First-principles data

gaseous IrH(MeCp)(OH) | ωB97X-D3(BJ) | dipole moment 3.42 D
hydroxylated bixbyite Y2O3(111), with 3.1 bridging OH per nm², after adsorbing 2.1 HF per nm², 1.94 nm² cell | r²SCAN+rVV10 (remark: from a provisional projection) | mean ICOHP of the intact back bonds to O before the modification (surface Y bonded to 1 F of the added atoms) -3.53 eV | mean ICOHP of the intact back bonds to O after the modification (surface Y bonded to 1 F of the added atoms) -3.25 eV
8-formula-unit anatase TiO2 supercell with 1 Hf substituted for Ti, (001) film at -2% biaxial strain, space group P-42m, the ideal anatase cell's axes a ≤ b | DFT (PBEsol) (remark: not checked against measurements; its symmetry isn't settled) | lattice constant a 3.719 Å | lattice constant b 3.719 Å | lattice constant c 10.014 Å | volume per formula unit 34.62 Å³
α-TeO2 (No. 92), point defect Cu_{i}, with the pure elements as reservoirs | hybrid DFT (HSE06) (remark: a lower state may be missing; not checked against measurements) | formation energy with Fermi level in mid gap 1.25 eV | most stable charge with Fermi level in mid gap 1 e | formation energy with Fermi level at valence band top (charge +2) -2.42 eV | formation energy with Fermi level at valence band top (charge +1) -0.85 eV | formation energy with Fermi level at valence band top (charge -1) 4.88 eV
bare amorphous InGaZnO4, reaction H2 → H* + H* (dissociative adsorption), 1.16 nm² cell | RPBE//r²SCAN+rVV10 (remark: not checked against measurements; a product with both H on O may be much lower; one patch of a glass that a learned potential made) | reaction energy (from the separated reactants to the product) -0.40 eV
amorphous oxide with a metal composition of In:Ga:Zn = 5:1:6, In atom (bonded to 6 O at 2.09 to 2.32 Å), defect-free, quenched sample 1 | r²SCAN with semicore states (remark: such values missed their lab check, which had only other elements; a learned potential made the glass) | quadrupole coupling C_Q of ¹¹⁵In 205 MHz
first transition state in the aqueous oxidation of the Si-C bond of Si(OH)3-CH2SiH3 (a cluster model of SiC or SiCO) by HO2⁻, 3 further explicit waters, etchant at 1 mol/L, multistep oxidation; at this point: Si-O forms | B3LYP-D4/C-PCM | Si-C distance (bond to the leaving group) 1.866 Å | magnitude of the imaginary frequency 118 cm-1 | Si-O distance (forming bond) 2.370 Å | angle between the forming bond and the bond to the leaving group 79 degrees
α-cristobalite SiO2(101) with 4.9 single silanols per nm², Cl atom (in ClH2HfO2; bonded to Hf; accepting an H bond from O) of the adsorbed product of the step O-HfCl2(OH)* + H2O → O-HfCl(OH)2* + HCl (earlier: HfCl4 binds at O-H and loses Cl as HCl, then H2O replaces the grafted group's Cl with OH, releasing HCl), coverage 0.61 per nm² | PBEsol ΔSCF on r²SCAN+rVV10 geometries (remark: its lab check passed, but had no case like this; the product may have lower forms) | core-level Cl 2p3/2 binding energy (from the vacuum level of the adsorbate-free surface, calibrated to one measured line) 204.95 eV
amorphous oxide with a metal composition of In:Ga:Zn = 2:2:1, O atom (bonded to 1 In, 2 Ga and 1 Zn; to 1 In and 2 Ga without the defect; 3.43 Å from the defect) at interstitial H (charge +1; as a hydroxyl; nearest metals Zn at 2.5 Å, Zn at 2.7 Å, Ga at 2.8 Å, In at 2.8 Å and In at 2.9 Å) | DFT (r2SCAN) (remark: such values missed their lab check; a learned potential made the glass) | quadrupole coupling C_Q of ¹⁷O 3.50 MHz | field-gradient asymmetry η 0.83
tantalum nitride (TaN) (No. 187), free-standing (0001) slab, 0.72 nm thick,, 5 atomic layers, both faces Ta-terminated, with 6.7 N atoms/nm² adsorbed in an ordered layer on the top face, 300 K, current along [1-100] | PBEsol on rescaled r²SCAN geometries (remark: not checked against measurements) | ballistic conductance per width 6.73 G₀/nm | ballistic conductance per cross-sectional area 0.727 ×10¹⁵ S/m² | ratio to the bulk's ballistic conductance per area 15.7 | ratio to the bulk's conductivity (at the same constant relaxation time) 13.8
amorphous In-Zn oxide (In:Zn = 1:5), Zn atom (neighbours O at 1.96, 2.02, 2.07 and 2.29 Å; H at 1.72 Å; nearest metal Zn at 2.75 Å; 1.72 Å from the defect) at an O vacancy holding two H (charge +1; as two H on metals; the missing O was bonded to 4 Zn; nearest metals Zn at 1.8 Å, Zn at 1.9 Å, Zn at 2.3 Å, Zn at 2.4 Å and Zn at 3.1 Å) | LAK on r²SCAN geometries (remark: a learned potential made the glass; the structure isn't a minimum in HSE06; this form is never the stable one in HSE06) | net s spin on the atom (in its PAW sphere) -0.009 electrons | net p spin on the atom (in its PAW sphere) -0.006 electrons | net d spin on the atom (in its PAW sphere) 0.075 electrons
perovskite SrTiO3 with 3 Hf for Ti in 8 formula units, one quasi-random cell, stress-free, space group P1 | r²SCAN+rVV10 (remark: not checked against measurements) | share of O in the valence band edge 0.97 | share of Ti in the conduction band edge 0.90 | share of O in the conduction band edge 0.07
Si-O hydrolysis step in acidic wet etching of SiO2 (modeled by the Si(OH)2F-OSiH3 cluster) with aqueous H3O⁺, 3 further explicit waters, etchant at 1 mol/L, associative path | ωB97M-V/C-PCM//B3LYP-D4 (remark: this method missed its lab check; in ωB97M-V/SMD it lies below a neighboring minimum, so is no barrier from that side; probably too high, as the hydronium must stay beside the bond) | Gibbs energy of the first transition state relative to the separated reactants (Si-O forms, 25 °C) 68.0 kJ/mol
pair of neutral As and Cd atoms in vacuum, lowest electronic state found, the interaction energy over the bare nuclei's repulsion | scalar-relativistic r²SCAN (remark: not checked against measurements) | screening function (1.3 Å apart) 0.00258 | screening function (1.4 Å apart) 0.00180 | screening function (1.5 Å apart) 0.00125 | screening function (1.6 Å apart) 0.000863 | screening function (1.8 Å apart) 0.000387 | screening function (2 Å apart) 0.000150
TS3 for Ge–O cleavage by HCl in the GeO2 cluster model GeCl3-OGeH3 in aqueous solution, 3 further explicit waters, etchant at 1 mol/L, its parts already together, associative path; at this point: Ge-O breaks | ωB97M-V/SMD//B3LYP-D4 | Ge-O Wiberg bond order (bond to the leaving group) 0.08 | intrinsic atomic orbital charge on the central Ge 1.06 e | intrinsic atomic orbital charge on the leaving O -0.83 e
gallium nitride (GaN), point defect Co_{i} | DFT (r2SCAN) (remark: a lower state may be missing) | unpaired electrons (charge +2) 3 | unpaired electrons (charge +1) 2 | unpaired electrons (charge 0) 1 | local moment on the Co atom (charge +2, in its PAW sphere) 2.36 μB | local moment on the Co atom (charge +1, in its PAW sphere) 1.75 μB | local moment on the Co atom (charge 0, in its PAW sphere) 0.94 μB